[rVV10] trigonal In2Ga2STe3 (No. 156), +3% biaxial strain in the (0001) plane (remark: without LO-TO splitting): highest-frequency Γ mode without LO–TO splitting = 253 cm-1